Computed values

MACE-MPA-0 (machine-learned potential) predicts that the (100) surface of tetragonal Mg₆AgAl (I4/mmm, tetragonal) (thickness t = 4.5 Å) has a surface energy σ of 0.71 J/m^2.
hybrid DFT (HSE06) predicts that the (110) surface of tetragonal Ta₃TiVC₅ (I4mm, tetragonal) (thickness t = 6.6 Å) (remark: doubtful: it includes the strain energy of another functional's geometry) has a surface energy σ of 1.57 J/m^2.
SevenNet-l3i5 (machine-learned potential) predicts that the (112̄0) surface of trigonal LaTiNi₂Ge₂ (P3̄m1, trigonal) (thickness t = 6.1 Å) has a surface energy σ of 1.18 J/m^2.
PET-MAD-S 1.6 (machine-learned potential) predicts that the (110) surface of CaLa4Zn5 (P4/mmm) (5.2 Å film) has a surface energy σ of 0.81 J/m^2.
HISS gives the (001) surface of orthorhombic HfCoGe (Pnma, orthorhombic) (thickness t = 10.7 Å) (remark: doubtful: it includes the strain energy of another functional's geometry) a surface energy σ of 2.90 J/m^2.
HSE12s gives the (110) surface of tetragonal HfPd₂Au (P4/mmm, tetragonal) (thickness t = 7.3 Å) (remark: doubtful: it includes the strain energy of another functional's geometry) a surface energy σ of 1.39 J/m^2.
DFT-PBEsol predicts that the (10-10) surface of MnHfSb2 (P-3m1) (6.9 Å film) has a surface energy σ of 1.08 J/m^2.
DFT-PBEsol predicts that the (112̄0) surface of trigonal K₂AlF₆ (P3̄m1, trigonal) (thickness t = 11.2 Å) has a surface energy σ of 0.31 J/m^2.
hybrid DFT (HSE06) gives the (010) surface of Au4Cu5Zn (C2/m) (3.9 Å film) (remark: doubtful: it includes the strain energy of another functional's geometry) a surface energy σ of 1.18 J/m^2.
PET-MAD-S 1.6 (machine-learned potential) gives the (010) surface of orthorhombic silver aluminum sulfide (Pna2₁, orthorhombic) (thickness t = 11.8 Å) a surface energy σ of 0.51 J/m^2.
MACE-MPA-0 (machine-learned potential) predicts that the (112̄0) surface of trigonal KCdBiCl₆ (P312, trigonal) (thickness t = 10.4 Å) has a surface energy σ of 0.17 J/m^2.
DFT (LDA) gives the (110) surface of tetragonal VNi₂Al (P4/mmm, tetragonal) (thickness t = 3.7 Å) (remark: doubtful: it includes the strain energy of another functional's geometry) a surface energy σ of 2.47 J/m^2.